Simulation summary

InAl2Cu3Se6 (No. 5) by TASK → conduction-band effective mass 0.30 m_e
ZnLiNaO2 (No. 12), Mg incorporated on the Li sublattice, 1-in-6 replacement by HSE06 → calculated largest energy gap near the Fermi level 2.736 eV, calculated energy separation between the highest filled and lowest empty states 0.000 eV
B19 PdTi, Au incorporated on the Pd sublattice, 1-in-16 replacement by r2SCAN → lattice parameter a 4.588 Å, unit-cell edge length b 2.770 Å, c 4.879 Å, average distance from the impurity site to the 12 nearest atoms 2.822 Å, relative change in volume per atom 0.410 %
(100) Hg3BeS4 surface (No. 121), slab thickness = 14.0 Å by N12 → VBM depth below vacuum 6.11 eV